When a W atom (bonded to 1 H at 1.88 Å and 5 Se at 2.49 to 2.53 Å; bonded to the added H; 3.1 Å into the monolayer WSe2 from the other interface) at a Se vacancy with added 2 H (charge -1; spin moment 1 μB; 2.0 Å into the monolayer WSe2 from the interface) in a stack of amorphous HfO2 on monolayer WSe2 is calculated with r²SCAN ΔSCF on HSE06+D3(BJ) geometries (remark: atoms' shifts narrowly missed their lab check; one small model of the interface; the mean of any spin-split line), the W 4f core-level shift (CLS) referenced to the same atom in the defect-free cell is -0.60 eV.